BaCaSb in P4/nmm, neutral Ba-on-Ca antisite, 24-atom cell by optB88-vdW -> density of states within about 0.4 eV of the Fermi energy 1.152 states/eV per atom